Calculated properties

GGA-PBE gives WSiO4 [F-43m] (at 1.5 GPa) an atomic volume of 22.4 Å³/atom.